{"formula": "rhombohedral Ta₂W₂O₁₁", "sg": "R3̄m", "xc": "DD-r²SCANH with spin-orbit coupling", "offset of the lowest direct gap above the band gap computed with DD-r²SCANH [eV]": 0.00}
{"formula": "orthorhombic BaCd₂O₃", "sg": "Pmmn", "xc": "DD-r²SCANH with spin-orbit coupling", "offset of the lowest direct gap above the band gap computed with DD-r²SCANH [eV]": 0.73}
{"formula": "rhombohedral RbPt₂S₃", "sg": "R3̄m", "xc": "DD-r²SCANH with spin-orbit coupling", "offset of the lowest direct gap above the band gap computed with DD-r²SCANH [eV]": 0.00}
{"formula": "orthorhombic In₃VO₇", "sg": "Cmcm", "xc": "DD-r²SCANH with spin-orbit coupling", "offset of the lowest direct gap above the band gap computed with DD-r²SCANH [eV]": 0.13}